NiSi2 in Fm-3m, cubic, unsupported (111) film with a thickness of 1.24 nm, made, 12-atomic-layer slab, both surfaces Si-terminated, unrelaxed spacing of 0.78 Å to the subsurface Ni layer, T = 300 K, transport along [10-1]; r2SCAN meta-GGA (remark: not checked against measurements); width-normalized ballistic conductance 7.70 G₀/nm; Sharvin conductance per unit cross section G_Sh/A 0.480 ×10¹⁵ S/m²; (G_bal/A)/(G_bal/A)_bulk 0.870; ratio of electrical conductivity to that of the bulk for a common constant relaxation time 0.859
NiAl in Pm-3m, cubic, unsupported (111) film with a thickness of 0.74 nm, made, 9 atomic layers, Al-terminated on both sides, ordered Cl adlayer of 7.1 atoms/nm² on the top surface, T = 300 K, transport along [10-1]; r2SCAN meta-GGA (remark: not checked against measurements); width-normalized ballistic conductance 8.23 G₀/nm; Sharvin conductance per unit cross section G_Sh/A 0.858 ×10¹⁵ S/m²; (G_bal/A)/(G_bal/A)_bulk 0.834; ratio of electrical conductivity to that of the bulk for a common constant relaxation time 0.776; ballistic conductance normalised by that of the bare film for the same transport direction 0.893
TiN in Fm-3m, cubic, unsupported (111) film with a thickness of 0.61 nm, made, thickness 5 atomic layers, two Ti-terminated surfaces, T = 300 K, I ∥ [10-1]; RPBE on rescaled r2SCAN geometries (remark: not checked against measurements); ballistic conductance per unit width at E − E_F = -0.2 eV 6.43 G₀/nm; ballistic conductance per unit width at E − E_F = -0.1 eV 5.57 G₀/nm; ballistic conductance per unit width at E − E_F = +0.1 eV 5.13 G₀/nm; ballistic conductance per unit width at E − E_F = +0.2 eV 5.60 G₀/nm
CoSi2 in Fm-3m, cubic, unsupported (111) film with a thickness of 1.74 nm, made, 17-layer slab, Si-terminated on both sides, outermost Si–Si interlayer spacing 1.53 Å before relaxation, transport along [10-1] at 300 K; PBEsol on rescaled r2SCAN geometries (remark: not checked against measurements); ballistic conductance per unit width at E − E_F = -0.2 eV 17.9 G₀/nm; ballistic conductance per unit width at E − E_F = -0.1 eV 16.6 G₀/nm; ballistic conductance per unit width at E − E_F = +0.1 eV 16.1 G₀/nm; ballistic conductance per unit width at E − E_F = +0.2 eV 15.2 G₀/nm